Calculated properties

Q: What does DFT (r2SCAN) give for La4Rh8P9 [Cmcm, No. 63]?
A: The colour CIELAB (L*) is 74, the colour CIELAB (a*) is 0.00, the colour CIELAB (b*) is 2 and the colour CIELAB (C*) is 2.

Q: What does DFT (r2SCAN) give for Sr3Cu2O7 [I4/mmm, No. 139]?
A: The colour CIELAB (L*) is 75, the colour CIELAB (a*) is 4, the colour CIELAB (b*) is 8 and the colour CIELAB (C*) is 9.